First-principles data

Formula, Symmetry, Case, Functional, Remark, Result
GaAl₅N₃P₃, P1, -, PBEsol, -, V/N 14.8 Å³ per atom
TiRu₂Al, P4/mmm, "Ag atom occupying a Ru lattice site (Ag_Ru), Ag doping level: 25%", LDA, -, DOS within ~0.4 eV of E_F 0.373 states/eV per atom
WSSe, -, sheet, HSE06, doubtful, CBM depth below vacuum 3.35 eV
cubic BP (110) surface, -, 20.8 Å thin film, PBEsol, -, average distance from each atom to its closest neighbor 1.943 Å; separation of the film's two opposite outermost atomic planes 19.47 Å; minimum atomic pair distance r_min 1.890 Å